DFT results

Crystal, Symmetry, Case, Functional, Remark, Result
the gas-phase protolysis Al(CH3)3 + CH3CH(CH3)OH → Al(CH3CH(CH3)O)(CH3)2 + CH4, -, -, ωB97X-D3(BJ), -, Al-C distance (reacting bond in the first reactant) 1.96 Å; Al-C Mayer bond order (reacting bond in the first reactant) 1.05; Hirshfeld charge on the Al in the first reactant 0.59 e; H-O distance (reacting bond in the second reactant) 0.96 Å; H-O Mayer bond order (reacting bond in the second reactant) 0.98
intermediate in the aqueous cleavage of the Si-Si bond of Si(SiH3)2(OH)-SiH3 (a cluster model of silicon) by HF2⁻ with NH4⁺, -, "3 further explicit waters, etchant at 1 mol/L, its parts already together, associative path; at this point: adduct", B3LYP-D4/C-PCM, -, Si-Si distance (bond to the leaving group) 2.345 Å; Si-F distance (new bond) 2.046 Å; angle between the new bond and the bond to the leaving group 83 degrees
zinc-blende ZnSe, F4̄3m, W interstitial, HSE06 hybrid DFT, a lower state may be missing; a further charge may be stable; this method missed its lab check, highest stable charge 3 e; lowest stable charge 0.00 e
native copper oxide modeled as Cu₂O(100) with 5.6 bridging OH nm⁻², -, "reaction CoCp(CO)2 → Co(C5H5)(CO)* + CO (CoCp(CO)2 = dicarbonyl(cyclopentadienyl)cobalt), 1.43 nm² surface unit cell", rev-vdW-DF2//r²SCAN+rVV10, not checked against measurements; a structure isn't fully relaxed, reaction energy (from the separated reactants to the adsorbed products) 0.61 eV; reaction energy (from the separated reactants to the separated products) 1.15 eV; desorption energy of the gaseous product 0.54 eV
amorphous SiO₂ surface with an OH density of 4.1 nm⁻², -, "reaction WF6 → WF5* + F* at a full inhibitor layer of (dimethylamino)trimethylsilane (bound by SiMe3(NMe2) + H* → SiC3H9* + C2H7N; 2.8 per nm²), less one molecule per cell,, 1.45 nm² supercell, gas pressure 10 Pa", transition-state theory on HSE06-D3(BJ)//r²SCAN+rVV10, "not checked against measurements; an unconfirmed saddle; one patch of a glass that a learned potential made; the product can fall back, so it assumes a further step that takes 1 s; the slab has a lower form; with estimated vibrations", "log10 of the net rate per site in s⁻¹, ignoring competing reactions (250 °C) -8.0; log10 of the net rate per site in s⁻¹, ignoring competing reactions (400 °C) -9.4; log10 of the net rate per site in s⁻¹, ignoring competing reactions (550 °C) -10.3"
L12 PdCu₃, Pm3̄m, -, r²SCAN + spin-orbit coupling + Boltzmann transport, the same calculation in r2SCAN missed its lab check, phonon-limited resistivity at 295 K 2.80 μΩ cm; phonon-limited resistivity at 373 K 3.57 μΩ cm; phonon-limited resistivity at 673 K 6.29 μΩ cm
"hydroxylated monoclinic HfO2(-111), with 2.3 terminal OH and 2.3 bridging OH per nm²", -, "band of the rock of CH3 bonded to Si (the lower in wavenumber of 2 such; one mode per cell) at the reacting site after the step O-H* + SiMe2(NMe2)2 → O-SiMe2(NMe2)* + HNMe2, 1.3 nm² cell", r²SCAN+rVV10, such values missed their lab check in r2SCAN+rVV10; the product may have lower forms, harmonic wavenumber 730 cm-1; harmonic wavenumber with D in place of H 567 cm-1
B adatom layer on the (110) face of molybdenum, -, 1.12 nm² surface supercell, rev-vdW-DF2, lies above a mixture of thinner and denser layers in rev-vdW-DF2, "mean formation energy per adsorbate (2.7 per nm², against BH3(g) and H2(g)) -1.30 eV; mean formation energy per adsorbate (8.0 per nm², against BH3(g) and H2(g)) -1.42 eV; mean formation energy per adsorbate (14.3 per nm², against BH3(g) and H2(g)) -1.41 eV; mean formation energy per adsorbate (16.9 per nm², against BH3(g) and H2(g)) -1.39 eV"
Pt/Cu(100) (single adatom), -, adsorbed without reacting with the surface, r²SCAN+rVV10, this method missed its lab check, binding energy against the free atom (positive if bound) 5.41 eV
"AlN(0001) fully covered by NH₂ and NH₃ in a 3:1 ratio, one per top Al site", -, "reaction N-H* + Ru(acac)2(CO)2 → N-Ru(acac)(CO)2* + Hacac (Ru(acac)2(CO)2 = bis(acetylacetonato)dicarbonylruthenium), 1.00 nm² supercell, gas pressure 10 Pa", transition-state theory on r²SCAN+rVV10, this method missed its lab check on sticking probabilities; a higher saddle may lie on the way; no saddle was found; the polar slab has an unscreened field, log10 of the reaction probability per collision (250 °C) -11.4
monoclinic InGaZnO₄, P2/m, "O self-interstitial, Ga and Zn ordered in rows, charge -1, spin 1/2, about Cs symmetry, nucleus: Zn with 5 O at 1.96 to 2.15 Å, 1.96 Å from the atom with the most spin, mean of 2 alike", DD-PBE0 on HSE06 geometries, this charge is never the stable one; the state is in doubt; the isotropic part lacks core polarization, isotropic ⁶⁷Zn hyperfine coupling a -22.7 MHz; axial ⁶⁷Zn hyperfine coupling b (A∥ = a + 2b) 0.61 MHz
oxygen vacancy in amorphous indium–gallium–zinc oxide (In:Ga:Zn atomic ratio 2:1:1), -, -, HSE06 (relaxed in HSE06), a learned potential made the glass; not checked against measurements; the RPA puts such levels lower in energy, "standard deviation over samples of the transition level (+2/0, between each charge's most stable site) 0.14 eV"
amorphous hydrogenated silicon carbonitride (a-SiCN:H) containing 39 at.% hydrogen (Si₃₆N₂₂C₂₈H₅₄ model), -, "reaction Si-N + H2O → Si-OH + H-N of one molecule with one Si-N bond, for one typical 1.72 Å bond joining the target Si (neighbors: 3 N, 1 C) to the leaving N (neighbors: 1 H, 2 Si, angles to this bond 118° and 128°)", r²SCAN+rVV10, this method missed its lab check on reaction energies; the glass is a bond-switching model, "reaction energy (from the free gas and the empty glass, negative if favourable) 0.42 eV"
gas-phase dissociative ionization e⁻ + SnMe2Br2 → SnMeBr2 + CH3⁺ + 2 e⁻, -, -, PBE0-D3(BJ)//ωB97X-D3(BJ), not checked against measurements, thermochemical threshold energy at 0 K 12.74 eV
F-exchanged Si(100)-(2×1):Cl (one Cl per dimer atom) with 5.1 Cl per nm² converted to F, -, surface unit cell of 1.18 nm², r²SCAN+rVV10, this method missed its lab check on level shifts, highest occupied level of the slab's upper half (relative to vacuum) -6.55 eV; lowest unoccupied level of the slab's upper half (relative to vacuum) -5.30 eV
isolated neutral Ti–Ga atom pair, -, minimum-energy electronic state among those found, scalar-relativistic r²SCAN, -, highest occupied orbital energy (2 Å apart) -3.98 eV; highest occupied orbital energy (2.2 Å apart) -3.93 eV
"polar orthorhombic (Pca2_1) Hf₀.₅Zr₀.₅O₂, Y on 6.25% of cation sites, Ti on 3.12% of cation sites, compensating O vacancies on 1.56% of O sites", -, "zero stress, single Zr₁₅Hf₁₄Y₂TiO₆₃ SQS, single domain, axis 1 ∥ long axis, axis 3 ∥ P (fluorite reference)", r²SCAN+rVV10, not checked against measurements, elastic constant C11 369 GPa; elastic constant C22 388 GPa; elastic constant C33 387 GPa; elastic constant C23 131 GPa; elastic constant C13 116 GPa; elastic constant C12 148 GPa
Li2LaTa2O7, I4/mmm, r2SCAN structure, r²SCAN + spin-orbit coupling, -, "product ρλ of resistivity and mean free path (constant mean free path, along a) 26.3 ×10⁻¹⁶ Ω m²; product ρλ of resistivity and mean free path (constant mean free path, along c) 34400 ×10⁻¹⁶ Ω m²; product ρλ of resistivity and mean free path (constant mean free path, from the conductivity's mean over directions) 39.5 ×10⁻¹⁶ Ω m²"
"indium zinc oxide (amorphous, 1 In per 1 Zn)", -, "O atom (bonded to 2 In and 1 Zn; 3.70 Å from the defect) at interstitial H (charge -1; as H on metal; nearest metals Zn at 1.7 Å, Zn at 1.8 Å, In at 2.8 Å, Zn at 2.9 Å and Zn at 3.1 Å)", r2SCAN meta-GGA, "not checked against measurements; a learned potential made the glass; usually not the lowest form at this charge; without the cell's charged background, about 0.2 eV higher per unit of positive charge; with the core hole its sign may differ", initial-state O 1s binding-energy shift (relative to its element's mean in the defect-free film) -0.84 eV; initial-state O 1s binding-energy shift (relative to the same atom without the defect) -0.06 eV
"wurtzite ZnO with Mg on 25% of the cation sites, with the dopants filling adjacent basal planes in turn", -, "stress-free, Zn36Mg12O48 cell, uniform polarization reversal through the layered hexagonal structure", DFT (PBEsol), not checked against measurements, "switching barrier 73.0 meV per formula unit; energy of the reversed state relative to the start, with the dopants left in place 0.0 meV per formula unit"
a free-standing (101) film of 8 cation layers cut from polar orthorhombic (Pca21) Hf0.5Zr0.5O2, -, "polar axis c, Hf and Zr in alternate planes, 1×2 cell, with 1 × (OH⁻ added on the positive face and H⁺ added on the negative face) per 74 Å² cell", r²SCAN+rVV10, not checked against measurements, mean bond length of O bound to 2 cations (at the polarization's positive face) 2.01 Å; mean Bader charge of O bound to 2 cations (at the polarization's positive face) -1.26 e; mean bond length of O bound to 3 cations (at the polarization's positive face) 2.13 Å; mean Bader charge of O bound to 3 cations (at the polarization's positive face) -1.32 e; mean bond length of OH bound to 2 cations (at the polarization's positive face) 2.23 Å; mean Bader charge of OH bound to 2 cations (at the polarization's positive face) -0.68 e
B adatom on Pt(111), -, "B at 2.1 at./nm², strongest binding site", BEEF-vdW on rescaled rev-vdW-DF2 geometries, the same calculation in rev-vdW-DF2 missed its lab check on pure metals, "adsorption energy (B taken from gaseous BH3 minus 3/2 H2, negative if exothermic) -1.36 eV"
gaseous MnI(CO)4⁻, -, "doublet, anion of: tetracarbonyliodomanganese", ωB97X-D3(BJ), -, zero-point energy 0.938 eV
reaction 3 Rh(acac)(CO)2(g) + 4 SiH3N(CH3)2(g) → Rh3Si4(s) + 4 CH3NCH2(g) + 3 CH3CCH(g) + 3 CH2CO(g) + 6 CO(g) + 13/2 H2(g) + 3 H2O(g), -, acac: acetylacetonate, r²SCAN+rVV10//rev-vdW-DF2, "this method missed its lab check, putting depositions too far uphill", electronic reaction energy 14.95 eV; reaction free energy with each gas at 1 bar (200 °C) 0.70 eV; reaction free energy with each gas at 1 bar (300 °C) -1.91 eV; reaction free energy with each gas at 1 bar (400 °C) -4.52 eV